DFT results

Task: estimate the r2SCAN meta-GGA result for Ti3ZnO (Cmcm).
Answer: energy of formation -1.31 eV per atom